- ZrMoTe$_{4}$ [Cm, #8], freestanding sheet, 2-layer stack: r²SCAN+rVV10 mean nearest-neighbour (NN) spacing 2.778 Å, out-of-plane distance between the outermost atoms 10.80 Å, average layer-to-layer distance 6.956 Å
- LuVO$_{4}$ [C2/c, #15], ruthenium-on-lutetium substitution (Ru$_{Lu}$), substituted fraction x = 1/4: DSH computed maximum gap around the Fermi energy 3.716 eV, computed highest occupied to lowest unoccupied eigenvalue gap 3.716 eV, total spin magnetic moment of the cell 1 μ_B, largest atomic spin magnetic moment 0.726 μ_B [experimental value: undoped LuVO4 (I41/amd): band gap = 3.8 eV (single crystal)]
- Al2PAs [C2], neutral Al vacancy (next to 2 As and 2 P), 36-atom cell: HSE06 hybrid DFT (remark: doubtful: the cell, or its vacuum, may be too small for this result) computed maximum gap around the Fermi energy 1.065 eV, computed highest occupied to lowest unoccupied eigenvalue gap 0.778 eV, total spin magnetic moment of the cell 1 μ_B, largest atomic spin magnetic moment 0.310 μ_B
- ZrPtIn [F-43m], (110) surface, 9.0 Å film: r²SCAN+SOC (remark: doubtful: it includes the strain energy of another functional's geometry) specific surface energy 1.52 J/m^2
- Pd [R-3m], (0001) surface, 6.8 Å film: r2SCAN meta-GGA mean nearest-neighbour (NN) spacing 2.749 Å, height difference between the highest and lowest nuclei in the film 4.545 Å, shortest interatomic contact 2.749 Å
- MgHg$_{2}$STe$_{2}$ [Cm, #8]: r2SCAN meta-GGA cell volume per atom 31.2 Å³/atom
- Ta$_{3}$NbMn$_{2}$Ru$_{6}$ [I4mm, #107]: PBEsol+SOC magnetic moment per atom 0.73 μ_B/atom
- RuAl$_{6}$ [Cmcm, #63], iron-on-ruthenium substitution (Fe$_{Ru}$), substituted fraction x = 1/4: DFT-LDA mean density of states in a window of roughly ±0.4 eV centred on E$_{F}$ 0.300 states/eV per atom
- Cs3MoO3F3 [R3], Nb substituting for Mo, 1 in 4: DFT (PBEsol) substitution energy 0.26 eV
- MoBiF$_{6}$ [R-3, #148]: PET-OMat-S (machine-learned potential) (remark: doubtful: it relaxed to a cell whose proportions differ from the given one's by over 8%) lowest zone-center optical phonon frequency (negative if imaginary) 61.71 cm⁻¹
- Sc$_{2}$CoAs [Amm2, #38], phosphorus-on-arsenic substitution (P$_{As}$), substituted fraction x = 1/6: HSE06 hybrid DFT substitution energy -0.38 eV
- CsRbAs$_{3}$ [Fmmm, #69]: DFT-LDA cell volume per atom 34.6 Å³/atom
- BaSr$_{3}$S$_{4}$ [Cmmm, #65], neutral barium antisite on the strontium site (Ba$_{Sr}$) (site 2 of 2), 48-atom supercell, referenced to the pure elements: PBEsol+D3 (remark: doubtful: it includes the strain energy of another functional's geometry) defect formation enthalpy ΔH$_{f}$ 0.03 eV
- BaGa$_{2}$Se$_{4}$ [Cccm, #66]: PET-MAD-S 1.6 (machine-learned potential) cell volume per atom 29.3 Å³/atom
- Sc$_{3}$AsTe$_{2}$(010) [C2/c, #15], 6.0 Å slab: PET-OMAD-S (machine-learned potential) specific surface energy 1.23 J/m^2
- Mg3Pb4Se7 [C2/m]: PET-OMAD-S (machine-learned potential) incompressibility 49 GPa
- MgMnAu14 [P4/mmm]: r2SCAN meta-GGA mean density of states in a window of roughly ±0.4 eV centred on E$_{F}$ 0.302 states/eV per atom, spin polarisation of the electronic states near the Fermi level -8.10 %, largest atomic spin magnetic moment 4.482 μ_B
- La₄SOSe₄ [Amm2, orthorhombic]: BEEF-vdW median optical excitation energy 4.986 eV
- BeH$_{2}$ [I-42d, #122], neutral missing beryllium atom (v$_{Be}$), 48-atom simulation cell, Be-rich chemical potentials: rev-vdW-DF2 (remark: doubtful: it includes the strain energy of another functional's geometry) defect formation enthalpy ΔH$_{f}$ 2.47 eV
- MgCu2Zn10 [P-1]: r²SCAN+rVV10 mean density of states in a window of roughly ±0.4 eV centred on E$_{F}$ 0.264 states/eV per atom
- Rb$_{4}$CdCl$_{6}$ [R-3c, #167], sodium-on-rubidium substitution (Na$_{Rb}$) (8-fold site), substituted fraction x = 1/16: HSE06 hybrid DFT computed maximum gap around the Fermi energy 5.269 eV, computed highest occupied to lowest unoccupied eigenvalue gap 5.269 eV
- SrAu$_{10}$Zn$_{2}$ [P-1, #2], neutral zinc antisite on the gold site (Zn$_{Au}$) (site 2 of 6), 26 atoms per supercell: DFT-LDA mean density of states in a window of roughly ±0.4 eV centred on E$_{F}$ 0.278 states/eV per atom
- Nb$_{5}$V$_{2}$CN$_{6}$ [P3m1, #156]: DFT-LDA (remark: doubtful: it includes the strain energy of another functional's geometry) formation energy from the elements -1.33 eV/atom
- Nb$_{2}$MnPd [P4/mmm, #123]: HSE03 computed energy gap 0.00 eV
- MgMnSi [P4/nmm, #129]: HSEsol (remark: doubtful: the result may owe much to the strain of another method's geometry) magnetic moment per atom 1.07 μ_B/atom
- Sr$_{2}$La$_{2}$O$_{5}$(001) [Cmce, #64], 13.6 Å slab: MACE-MPA-0 (machine-learned potential) specific surface energy 1.18 J/m^2
- Ca2IrRhGa [C2]: HSE06 hybrid DFT computed energy gap 0.00 eV
- Ca$_{2}$IrRh$_{3}$ [R-3m, #166], neutral missing iridium atom (v$_{Ir}$), 24-atom supercell, referenced to the pure elements: HSE06 hybrid DFT (remark: doubtful: it includes the strain energy of another functional's geometry) defect formation enthalpy ΔH$_{f}$ 1.37 eV
- Zr$_{6}$C$_{5}$(110) [C2/m, #12], 4.7 Å slab: r2SCAN meta-GGA mean nearest-neighbour (NN) spacing 2.162 Å, height difference between the highest and lowest nuclei in the film 3.694 Å, shortest interatomic contact 2.112 Å
- Ta$_{3}$Ir [Pm-3n, #223]: BEEF-vdW mean density of states in a window of roughly ±0.4 eV centred on E$_{F}$ 0.587 states/eV per atom
- Fe$_{3}$Co$_{2}$(110) [P4/mmm, #123], 7.9 Å slab: r2SCAN meta-GGA specific surface energy 2.69 J/m^2
- CaAuZn$_{3}$(110) [Cmcm, #63], 5.1 Å slab: DFT-LDA (remark: doubtful: it includes the strain energy of another functional's geometry) specific surface energy 1.21 J/m^2